First-principles data

YAuGe (P63mc) was studied in LDA, where its DOS within ~0.2 eV of E_F equals 0.243 states/eV per atom. Within optB88-vdW, Ta2NbWRu2 (Cmmm, #65) (+3% uniaxial strain along [001]) is found to have a DOS within ~0.2 eV of E_F of 0.679 states/eV per atom. Sr2AuSb (P4/mmm, #123) was studied in LDA, where its DOS within ~0.2 eV of E_F equals 0.307 states/eV per atom and its ⟨v_F⟩ equals 6.286 10⁵ m/s. Within r2SCAN+D3(BJ)+SOC, Zr2ZnN (Cmcm, #63) is found to have a DOS within ~0.2 eV of E_F of 0.448 states/eV per atom. Within optB88-vdW, Mg3ZnAl3Ge2 (P-62m, #189) is found to have a DOS within ~0.2 eV of E_F of 0.250 states/eV per atom. Within PBEsol, Ru3Al5 (P4mm) is found to have a DOS within ~0.2 eV of E_F of 0.586 states/eV per atom, a G_Hill of 80.35 GPa, a Young's modulus (Voigt–Reuss–Hill average) of 201.2 GPa, an elastic constant C11 of 272.0 GPa, an elastic constant C12 of 55.06 GPa and an elastic constant C13 of 93.55 GPa. Heusler HfPd2Sn (+0.8% biaxial strain in the (001) plane) was studied in PBEsol, where its DOS within ~0.2 eV of E_F equals 0.401 states/eV per atom, its ⟨v_F⟩ equals 5.224 10⁵ m/s, its E_strain equals -0.316 meV/atom and its mean biaxial stress (tension positive) equals -0.289 GPa. Within HSE06, BaCuZnIn (R3m, #160) is found to have a DOS within ~0.2 eV of E_F of 0.382 states/eV per atom and a ⟨v_F⟩ of 5.990 10⁵ m/s.